Simulation summary

At the r2SCAN on HSE06 geometries level, a vanadium-on-Zr substitution in monoclinic ZrO<sub>2</sub> (charge 0, spin 1/2, about C1 symmetry, nucleus: Zr with 7 O at 2.04 to 2.29 Å, 3.15 Å from the atom with the most spin) (remark: hardly checked against measurements for such a metal; the isotropic part is numerically unsure by about 3 MHz; the isotropic part lacks core polarization; in a test radical the isotropic part was over 25% off the all-electron value) shows an isotropic ⁹¹Zr HFCC of -13.8 MHz.
At the r2SCAN on HSE06 geometries level, a complex of an Al-on-Hf substitution and a F-on-O substitution (Al<sub>Hf</sub>–F<sub>O</sub>) in ZrHfO<sub>4</sub> (Pc) (polar orthorhombic phase, Hf and Zr in alternate (001) planes, charge -1, spin 1/2, on the O site with 2 Hf and 1 Zr at a mean 2.11 Å, about C1 symmetry, nucleus: Zr with 7 O at 2.04 to 2.30 Å, 3.55 Å from the atom with the most spin) (remark: hardly checked against measurements for such a metal; much of the isotropic part may be the PAW potential's error; the isotropic part is numerically unsure by about 3 MHz; the orbital term is left out, and may be large; the isotropic part lacks core polarization; in a test radical the isotropic part was over 25% off the all-electron value) shows an isotropic ⁹¹Zr HFCC of -7.02 MHz.